Simulation summary

CuAu$_{4}$Zn$_{3}$ [No. 139] by DFT-r2SCAN → Cu 3d electron count per atom (filled states) 9.8, centre of gravity of the occupied Cu 3d states with respect to the Fermi energy -2.61 eV, Au 5d electron count per atom (filled states) 9.8, centre of gravity of the occupied Au 5d states with respect to the Fermi energy -5.06 eV, Zn 3d electron count per atom (filled states) 10, centre of gravity of the occupied Zn 3d states with respect to the Fermi energy -7.88 eV
Cs2Tl2Se3 [C2/m] by r2SCAN+rVV10 → Cs 5p electron count per atom (filled states) 6.0, DOS-weighted average of E − E$_{VBM}$ over occupied Cs 5p states -8.76 eV, Tl 6s electron count per atom (filled states) 1.6, DOS-weighted average of E − E$_{VBM}$ over occupied Tl 6s states -5.34 eV, Tl 6p electron count per atom (filled states) 1.3, Se 4p electron count per atom (filled states) 4.7
CeTe2 [P4/nmm] by r2SCAN+rVV10 → Ce 5d electron count per atom (filled states) 1.9, Ce 4f electron count per atom (filled states) 1.3, centre of gravity of the occupied Ce 4f states with respect to the Fermi energy -0.65 eV, Te 5s electron count per atom (filled states) 1.7, centre of gravity of the occupied Te 5s states with respect to the Fermi energy -11.39 eV, Te 5p electron count per atom (filled states) 4.3
Tl3GdBr6 [C2] by r2SCAN+rVV10 → Br 4p electron count per atom (filled states) 5.4, DOS-weighted average of E − E$_{VBM}$ over occupied Br 4p states -1.70 eV